DFT results

| Crystal | System | Theory | Remark | Fermi level above the amorphous HfO$_{2}$ VBM at which charge states +3 and +2 have equal formation energy [eV] |
|---|---|---|---|---|
| O vacancy with 2 N in place of 2 O beside it near the interface of amorphous HfO$_{2}$ on amorphous SiO$_{2}$ | 0.3 angstroms inside the HfO$_{2}$ (amorphous) from interface 1 | TASK | one site in one model; a metastable level in HSE06; involves a charge at which two N have bonded as N2 or its anion; a nearby site is lower; a lower state of another sort isn't counted; includes a wider rearrangement of the stack; its depth differs with its charge; the same calculation in HSE06 missed its lab check | 0.70 |